Compound, Case, Functional, Result
Pmmn Cu3Al(100) with one adsorbed F atom per cell, "92 Å² surface cell, with the a axis shorter than b", r²SCAN, "mean Al-F bond length at the interface with the substrate, added-atom bonds only 1.72 Å"
P21/m AuAl(010) with one adsorbed F atom per cell, "160 Å² surface cell, cell with β = 92°", r²SCAN, "mean Al-F bond length at the interface with the substrate, added-atom bonds only 1.66 Å"
D022 Al3Ti(112) with one adsorbed F atom per cell, surface cell area 110 Å², r²SCAN, "mean Al-F bond length at the interface with the substrate, added-atom bonds only 1.87 Å; mean Ti-F bond length at the interface with the substrate, added-atom bonds only 2.01 Å"